First-principles data

Crystal & Space group & Case & Functional & Remark & Specific surface energy [J/m²] \\
\hline
PbMgF$_{6}$ & R$\bar{3}$, rhombohedral & (01$\bar{1}$5) surface & r2SCAN+rVV10 & may be polar & 1.4 \\
Ag2HgGeTe3S & Cm & (20-1) surface & r2SCAN & - & 0.3 \\
Hf5Te4 & I4/m & (120) surface & r2SCAN & - & 0.7 \\
Mo2Ni6P3 & Pmmn & (010) surface, no spin & r2SCAN & - & 2.0 \\
SiC$_{6}$P$_{2}$H$_{18}$Cl$_{4}$ & P2$_{1}$/c, monoclinic & (101) surface & r2SCAN+rVV10 & - & 0.1 \\
indium trichloride (InCl$_{3}$) & Cmcm, orthorhombic & (110) surface, alt. termination & r2SCAN & - & 0.1 \\
V2FeSi & Ama2 & (031) surface & r2SCAN & - & 2.6 \\
Bi$_{3}$Ru$_{3}$O$_{11}$ & Pn$\bar{3}$, cubic & (100) surface & r2SCAN & perhaps lowered by a distortion & 0.9 \\
Cs16SeF15 & Fm-3m & (110) surface & r2SCAN & perhaps lowered by a distortion & 0.1 \\
Pr$_{2}$Ti$_{3}$O$_{8}$Cl$_{2}$ & Pbcn, orthorhombic & (010) surface & r2SCAN & - & 0.8 \\
GdCrTeO$_{6}$ & P$\bar{3}$1c, trigonal & (0001) surface & r2SCAN+U & - & 1.5 \\
Ag$_{16}$Ga$_{8}$B$_{8}$Se$_{31}$S & P1, triclinic & (010) surface & r2SCAN & - & 0.3 \\